When a sheet of 1T-vanadium dibromide (4 layers) is calculated with DFT (LDA) (remark: not the ground state), the magnetic moment is 1.00 μB per atom.